Calculated properties

| crystal | symmetry | system | method | valence band maximum below the vacuum level [eV] |
|---|---|---|---|---|
| marcasite-type RuSb$_2$(010) | - | outermost layer Sb, subsurface Ru, from the bulk band edges | HSE06 hybrid DFT | 5.25 |
| Ga$_4$Ba$_3$O$_9$(010) | #2 | outermost layer O, subsurface 2 Ga, from the bulk band edges | r2SCAN meta-GGA | 6.05 |
| Ca2SiSe4 | Pnma | (100) surface, ending in Ca over 2 Se, from the bulk band edges | r2SCAN+rVV10 | 6.57 |
| WCoSr$_2$O$_6$(010) | #14 | outermost layer O, subsurface O, from the bulk band edges | r2SCAN+U | 6.02 |